DFT results

WRu3 (Imm2), -3% uniaxial strain along [001]; DFT-r2SCAN; mean density of states in a window of roughly ±0.2 eV centred on E_F: 0.772 states/eV per atom; ⟨v_F⟩: 4.948 10⁵ m/s; strain-induced change in total energy: 18.89 meV per atom; uniaxial stress σ (positive in tension): -14.17 GPa
TlPtBiO6 (P312), +1.6% biaxial strain in the (10-10) plane; DFT (LDA); mean density of states in a window of roughly ±0.2 eV centred on E_F: 0.207 states/eV per atom